DFT results

Zn2HgSSe2 (Cmc21) by TASK -> calculated band-gap energy 1.9 eV
Sc₃NiCu₂Al₃ (P-62m) by TPSS -> density of states N(E) averaged over approximately EF ± 0.2 eV 0.584 states/eV per atom
PbMgSe2 (Amm2) by r2SCANh -> calculated band-gap energy 1.3 eV
U₂RhTl₈ (P4/mmm) by PBEsol (remark: without LO-TO splitting) -> ω_max(Γ) 159 cm⁻¹